{"compound": "Ga2TeSe", "space_group": "P-3m1", "system": "atomically thin sheet, 1 layer", "method": "r2SCAN+D4", "remark": "doubtful", "E_vac − E_CBM [eV]": 4.03}
{"compound": "AuAg3", "space_group": "P6_3/mmc", "method": "PW91", "DOS within ~0.2 eV of E_F [states/eV per atom]": 0.284}